Al1 B5 N6 [#38] / DFT-LDA / CBM effective mass 0.61 m0
B1 Ga1 N2 [#187] / rev-vdW-DF2 / CBM effective mass 0.60 m0
Mg1 Pb2 Se2 Te1 [#164], uniaxially strained by +2.4% along [0001], zero transverse strain / DFT (PBE) / CBM effective mass 0.23 m0
chromium disilicide [#181], [0001] axis strained uniaxially by +1.2% / DFT (PBEsol) / CBM effective mass 0.79 m0; vs measured: unstrained CrSi2 (C40, P6222): electron mass = 12 m_e (density-of-states)
ordered Sc0.5In0.5N [#141] / DFT (PBE) / CBM effective mass 0.21 m0
Bi2 Ge1 O6 Zn1 [#146] / DFT (PBE) / CBM effective mass 0.96 m0
Cs1 Ga1 Te2 [#15], (010) plane strained biaxially by -1% / DFT (PBEsol) (remark: doubtful) / CBM effective mass 0.40 m0
Al3 Mg2 O8 Sc1 [#166] / DFT (PBEsol) / CBM effective mass 0.44 m0
GeSi9 [R3m] / WC / CBM effective mass 0.26 m0
YGe2NbO8 [I-4] / DFT (r2SCAN) / CBM effective mass 2.22 m0
cadmium(II) sulfide [#186], +1.2% shear, axes [11-20] and [1-100] / DFT (PBE) / CBM effective mass 0.12 m0; vs measured: unstrained CdS (wurtzite, zincblende): electron mass = 0.21 m_e (300 K)
Al6 Ga1 In1 N8 [#12] / DFT (PBEsol) / CBM effective mass 0.35 m0
ordered AlAs0.25Sb0.75 [#8], (010) plane strained biaxially by -1.5% / DFT (PBE) (remark: doubtful) / CBM effective mass 0.12 m0
Al3 As1 Ga2 P4 [#160] / DFT (PBE) / CBM effective mass 0.36 m0
Al3 Ga1 O8 Zn2 [#166] / DFT (PBEsol) / CBM effective mass 0.32 m0
Ge2In2O5 [P-3m1] / DFT (PBE) (remark: doubtful: the gap is so narrow that the bands may be inverted) / CBM effective mass 0.18 m0
ordered Ge0.5Si0.5O2 [#173] / PBE+D3(BJ) / CBM effective mass 0.55 m0
lithium gallium sulfide [#38] / DFT (PBEsol) / CBM effective mass 0.24 m0
BaMnO3 [R3m], +4.5% biaxial strain in the (0001) plane / DFT (r2SCAN) (remark: doubtful) / CBM effective mass 5.77 m0
Zn3Al2O6 [R3m] / DFT (PBEsol) / CBM effective mass 0.28 m0
ordered Na0.25Rb0.75H [#47], [010] axis strained uniaxially by -1% / DFT (PBE) / CBM effective mass 0.49 m0
CuC5N3H4S [#4], (001) plane strained biaxially by -0.5% / r2SCAN+D3(BJ) (remark: doubtful) / CBM effective mass 6.18 m0
Cd1 Cs1 F2 I1 [#47], with the lattice vectors of CsPbF2I / DFT (PBE) / CBM effective mass 0.39 m0
C6 Ge1 Si5 [#156], [11-20] axis strained uniaxially by +3% / DFT-LDA / CBM effective mass 0.40 m0
O2 Sn1 Zn1 [#99] / r2SCAN+D3(BJ) / CBM effective mass 0.52 m0
In1 N5 Sc3 Y1 [#8] / DFT-LDA / CBM effective mass 0.37 m0
zinc tin trioxide [#155], (0001) plane strained biaxially by -2.4% / DFT-LDA / CBM effective mass 0.17 m0
Bi1 Cl6 K2 Rb1 [#225], P = 3 GPa / DFT (PBEsol) / CBM effective mass 0.56 m0
Ga1 In1 O3 [#8], +2.25% shear, axes [010] and [100] / AM05 / CBM effective mass 0.15 m0
antifluorite disodium selenide, (110) plane strained biaxially by +1% / DFT-LDA / CBM effective mass 0.22 m0
ordered PbS0.5Se0.5, 2D sheet / DFT (PBE) (remark: doubtful) / CBM effective mass 0.15 m0
portlandite (CaH2O2), (0001) plane strained biaxially by +1.5% / rSCAN / CBM effective mass 0.49 m0